Simulation summary

- the gas-phase ligand exchange InH2Cl + BH3 → InH3 + BH2Cl: ωB97X-D3(BJ) R_In–Cl (reacting bond in reactant 1) 2.33 Å, Mayer bond index for the In-Cl bond that reacts in the first reactant 0.96, Hirshfeld charge of In in the first reactant 0.55 e, length of the reacting B–H bond in the second reactant 1.20 Å, B-H Mayer BO (reacting bond, reactant 2) 0.98, Hirshfeld charge at the B center of the second reactant 0.18 e